Compound & Case & Theory & Remark & Result \\
\hline
aminated monoclinic HfO$_{2}$(001) with surface densities of 3.8 bridging NH$_{2}$/nm² and 3.8 bridging OH/nm² & band of the rock of NH2 bonded to two Hf (2 modes per cell) at the reacting site after the step N-H* + HfCl4 → N-HfCl3* + HCl, 1.1 nm² cell & rev-vdW-DF2 & not checked against measurements; the product may have lower forms; less sure, as it couples to atoms that were held & surface-normal component of the infrared intensity per cell 0.4 km/mol \\
Si(110) slab with H atoms on the remaining surface sites & band of the rock of GeH3 bonded to Ge (2 modes per cell) at the reacting site after the step GeH4(g) → GeH3* + H* (at two bonded surface atoms (bare Ge and bare Ge)), 1.3 nm² cell & PBEsol & not checked against measurements; the product may have lower forms; rough, from few k-points & IR intensity per cell summed over both in-plane directions 2.2 km/mol \\
β-Si$_{3}$N$_{4}$(0001) surface terminated with 6.0 NH$_{2}$ and 6.0 NH per nm² & band of the rock of NH2 bonded to two Si (one mode per cell) at the reacting site after the step N-MoF5* + NH3 → N-MoF4(NH2)* + HF (earlier: MoF6 binds at N-H and loses F as HF; one surface proton had also moved), 1.5 nm² cell & PBEsol & not checked against measurements; the product may have lower forms; less sure, as it couples to atoms that were held; rough, from few k-points & IR intensity per cell summed over both in-plane directions 55 km/mol \\
pristine Ir(111) & band of the symmetric Mo-O stretch of O bonded to Ir and Mo (one mode per cell) at the reacting site after the step MoO2Cl2 → MoO2Cl* + Cl*, 1.0 nm² cell & PBEsol & not checked against measurements; the product may have lower forms & surface-normal component of the infrared intensity per cell 0.7 km/mol \\